Q: What does HSE06 on r2SCAN geometries give for an O atom (bonded to 1 In and 2 Ga; 3.73 Å from the defect) at an O vacancy holding one H (charge -1; as H on metal; the missing O was bonded to 1 In and 2 Zn; nearest metals In at 1.7 Å, Zn at 1.8 Å, Zn at 1.9 Å, Zn at 2.5 Å and Zn at 3.2 Å) in low-density a-InGaZnO$_4$ (ρ = 5.24 g/cm³) (remark: such values missed their lab check; a learned potential made the glass; metals trap two of the electrons, and in HSE06 such forms are almost never as stable as charge +1)?
A: The quadrupole coupling C_Q of ¹⁷O is -5.20 MHz.